Sr32O31 (001) surface (P2/m, no. 10); r2SCAN (remark: on the first side of (001), next to Sr); energy barrier for dissociating gaseous CH4 on the surface (r²SCAN) 0.95 eV; TS energy for CH4 bond scission calculated with the r2SCAN meta-GGA 0.95 eV; dissociative chemisorption energy of CH4 with fragments on neighbouring sites at the r²SCAN level -1.22 eV
WLaN2 (112) surface (Pnma, no. 62); r2SCAN (remark: on (112), C next to La and W, H to W); energy barrier for dissociating gaseous CH4 on the surface (r²SCAN) 0.23 eV; r2SCAN activation energy for dissociation of adsorbed CH4 0.43 eV; TS energy for CH4 bond scission calculated with the r2SCAN meta-GGA 0.23 eV
NbLa7 (111) surface (Fm-3m, no. 225); r2SCAN (remark: on the La3Nb side of (111), next to La); energy barrier for dissociating gaseous CH4 on the surface (r²SCAN) 0.63 eV; r2SCAN activation energy for dissociation of adsorbed CH4 0.74 eV; TS energy for CH4 bond scission calculated with the r2SCAN meta-GGA 0.63 eV
RuLa (010) surface (Cmcm, no. 63); r2SCAN (remark: on (010), C next to La, H to La and Ru); energy barrier for dissociating gaseous CH4 on the surface (r²SCAN) 0.58 eV; r2SCAN activation energy for dissociation of adsorbed CH4 0.69 eV; TS energy for CH4 bond scission calculated with the r2SCAN meta-GGA 0.58 eV
Ti5BSb3 (10-10) surface (P63/mcm, no. 193); r2SCAN (remark: on (10−10), next to Ti); energy barrier for dissociating gaseous CH4 on the surface (r²SCAN) 0.34 eV; dissociative chemisorption energy of CH4 with fragments on neighbouring sites at the r²SCAN level -0.26 eV; TS energy for CH4 bond scission calculated with the r2SCAN meta-GGA 0.34 eV
LiMg2IrAg2 (P-3m1), (01-12) surface; r2SCAN (remark: on (01−12), next to Ir); energy barrier for dissociating gaseous CH4 on the surface (r²SCAN) 0.86 eV; TS energy for CH4 bond scission calculated with the r2SCAN meta-GGA 0.86 eV; dissociative chemisorption energy of CH4 with fragments on neighbouring sites at the r²SCAN level 0.16 eV
Ga3PtSr2 (0001) surface (P-6m2, no. 187); r2SCAN (remark: on the Sr side of (0001), C next to Sr, H to Pt and Sr); energy barrier for dissociating gaseous CH4 on the surface (r²SCAN) 1.04 eV; dissociative chemisorption energy of CH4 with fragments on neighbouring sites at the r²SCAN level -0.07 eV; TS energy for CH4 bond scission calculated with the r2SCAN meta-GGA 1.04 eV
La5Bi3 (P63/mcm), (0001) surface; r2SCAN (remark: on (0001), next to La); energy barrier for dissociating gaseous CH4 on the surface (r²SCAN) 0.76 eV; r2SCAN activation energy for dissociation of adsorbed CH4 0.91 eV; TS energy for CH4 bond scission calculated with the r2SCAN meta-GGA 0.76 eV